Calculations on SrBaOSe (#29) with r2SCAN+rVV10 yield an electron mass (along b) of 0.30 m_e, an electron mass (along a) of 0.44 m_e and an electron mass (along c) of 0.51 m_e.